## CsNaSiAs2 in Fddd
r2SCAN results
formation energy per atom: -0.56 eV per atom

## NaSrAlH2F4 in P321
r²SCAN+rVV10 results
formation energy per atom: -2.69 eV per atom